Simulation summary

| Formula | Space group | Case | Method | Remark | Result |
|---|---|---|---|---|---|
| NbLiO2 | #194 | substitutional W on the Li site, sublattice concentration 1/8 | r2SCAN0 | - | total spin moment per cell 1 μB; largest local spin magnetic moment μ_spin 1.296 μB |
| InSc2YN4 | #10 | neutral N monovacancy (next to 2 In, 3 Sc and 1 Y), supercell size: 32 atoms | HSEsol | doubtful | total spin moment per cell 0.000 μB; largest local spin magnetic moment μ_spin 0.000 μB |
| W2NbVO10 | #99 | neutral O monovacancy (next to 1 V and 1 W), supercell size: 28 atoms | r2SCAN+rVV10 | doubtful: the moment doesn't fit the electron count, so bands are partly filled on this k-mesh | total spin moment per cell 2.182 μB; largest local spin magnetic moment μ_spin 1.742 μB |
| BaSbGaS4 | P21/m | Br substituting for S (site 1 of 3), 1 in 16 | mTASK | doubtful | total spin moment per cell 1 μB |
| Ga3RuTb | #221 | substitutional Ag on the Ru site, sublattice concentration 1/6 | HSE06 | doubtful | total spin moment per cell 36.54 μB |
| LiRbTeCl6 | #149 | neutral Cl monovacancy, supercell size: 27 atoms | PBEsol | - | total spin moment per cell 1 μB; largest local spin magnetic moment μ_spin 0.353 μB |
| Fe3LaGe2 | #194 | neutral N at an interstitial site, supercell size: 36 atoms | r2SCAN+rVV10 | doubtful | total spin moment per cell 41.9 μB |
| triclinic TaBiO4 | - | substitutional Pd on the Ta site (site 1 of 2), sublattice concentration 1/4 | PBEsol | doubtful: the moment doesn't fit the electron count, so bands are partly filled on this k-mesh | total spin moment per cell 0.613 μB; largest local spin magnetic moment μ_spin 0.122 μB |
| α-Ta2SrO6 | - | substitutional Hf on the Sr site, sublattice concentration 1/4 | r2SCAN+D3(BJ)-ATM | doubtful: the moment doesn't fit the electron count, so bands are partly filled on this k-mesh | total spin moment per cell 0.667 μB; largest local spin magnetic moment μ_spin 0.118 μB |
| GeNO2 | #6 | neutral N monovacancy (site 1 of 2), supercell size: 32 atoms | r2SCAN+rVV10 | - | total spin moment per cell 3 μB; largest local spin magnetic moment μ_spin 2.791 μB |
| PtNiLa2O6 | #12 | substitutional Fe on the Ni site, sublattice concentration 1/4 | r2SCAN+rVV10 | not the ground state | total spin moment per cell 10 μB; largest local spin magnetic moment μ_spin 3.596 μB |
| AgRh3Ca2O8 | #160 | neutral Ca monovacancy (6-fold site), supercell size: 56 atoms | TM | doubtful: the moment doesn't fit the electron count, so bands are partly filled on this k-mesh | total spin moment per cell 1.587 μB; largest local spin magnetic moment μ_spin 0.197 μB |
| Ta2CuO6 | #44 | substitutional Ag on the Cu site, sublattice concentration 1/4 | PBE0 | doubtful: a missing or small moment may come from starting with too little spin, or none | total spin moment per cell 2 μB |
| Mg2C3 | #58 | substitutional Li on the Mg site, sublattice concentration 1/16 | vdW-DF-cx | doubtful: the moment doesn't fit the electron count, so bands are partly filled on this k-mesh | total spin moment per cell 0.644 μB; largest local spin magnetic moment μ_spin 0.047 μB |
| Mo2BiCuO8 | #1 | neutral interstitial Bi, supercell size: 36 atoms | r2SCAN | - | total spin moment per cell 1 μB |
| AlGa2N3 | #9 | neutral Ga monovacancy (site 1 of 2), supercell size: 36 atoms | PBEsol | - | total spin moment per cell 3 μB; largest local spin magnetic moment μ_spin 0.518 μB |
| GaIn5P2As4 | #156 | substitutional Si on the Ga site, sublattice concentration 1/4 | vdW-DF2 | doubtful: the moment doesn't fit the electron count, so bands are partly filled on this k-mesh | total spin moment per cell 0.556 μB; largest local spin magnetic moment μ_spin 0.130 μB |
| AlSeO4F | #2 | neutral Al-on-Se antisite defect, supercell size: 28 atoms | r2SCAN+D3(BJ) | - | total spin moment per cell 3 μB; largest local spin magnetic moment μ_spin 0.655 μB |
| TlK | #194 | substitutional Au on the Tl site (site 1 of 2), sublattice concentration 1/16 | r2SCAN | doubtful | total spin moment per cell 2 μB |
| ReCs3O4 | #121 | substitutional Ba on the Cs site (site 1 of 2), sublattice concentration 1/12 | r2SCAN | - | total spin moment per cell 0.999 μB; largest local spin magnetic moment μ_spin 0.373 μB |
| In2ScKBr6 | #146 | neutral Br monovacancy (site 1 of 2), supercell size: 30 atoms | MS0 | doubtful | total spin moment per cell 1 μB |
| rock-salt PbSe | Fm-3m | Mo substituting for Pb, 1 in 16 | PBEsol+SOC | doubtful: the moment doesn't fit the electron count, so bands are partly filled on this k-mesh | total spin moment per cell 2.94 μB; largest local spin magnetic moment μ_spin 2.251 μB; maximum on-site orbital magnetic moment (absolute value) 0.104 μB |
| TlFe2Se2 | #139 | substitutional Zn on the Fe site, sublattice concentration 1/10 | HSE06 | - | total spin moment per cell 31 μB; largest local spin magnetic moment μ_spin 3.394 μB |
| SnMnNa2Se4 | #82 | neutral Sn monovacancy, supercell size: 32 atoms | SCAN+rVV10 | - | total spin moment per cell 0.000 μB; largest local spin magnetic moment μ_spin 3.932 μB |
| Al2Ga3InAs6 | #1 | neutral As monovacancy (site 6 of 6), supercell size: 24 atoms | vdW-DF2 | doubtful | total spin moment per cell 0.186 μB; largest local spin magnetic moment μ_spin 0.023 μB |
| ordered AlP0.6As0.2Sb0.2 | #160 | substitutional O on the P site (site 2 of 3), sublattice concentration 1/12 | PBEsol | doubtful | total spin moment per cell 0.333 μB; largest local spin magnetic moment μ_spin 0.048 μB |
| BiSbOS2 | P4/nmm | P substituting for S (1-fold site), 25% P | HSE06+D3(BJ) | doubtful | total spin moment per cell 1 μB; largest local spin magnetic moment μ_spin 0.341 μB |
| ordered Cd0.25Zn0.75O | #6 | substitutional Ag on the Cd site (site 2 of 2), sublattice concentration 1/4 | PBEsol | - | total spin moment per cell 1 μB; largest local spin magnetic moment μ_spin 0.272 μB |
| Be8PO7 | #8 | distant dopant pair | PBEsol+SOC | doubtful: the run may have ended in a false, metastable or unconverged electronic or spin state | total spin moment per cell 0.405 μB; largest local spin magnetic moment μ_spin 0.066 μB |
| Ti2La2SiO9 | #12 | substitutional Ca on the La site (19-fold site), sublattice concentration 1/4 | PBEsol | - | total spin moment per cell 1 μB; largest local spin magnetic moment μ_spin 0.384 μB |
| AlLaB2O6 | #148 | substitutional Ti on the La site, sublattice concentration 1/4 | PBEsol | - | total spin moment per cell 1 μB; largest local spin magnetic moment μ_spin 0.829 μB |
| orthorhombic perovskite HfSrO3 | #62 | substitutional In on the Hf site, sublattice concentration 1/8 | PBEsol | - | total spin moment per cell 1 μB; largest local spin magnetic moment μ_spin 0.104 μB |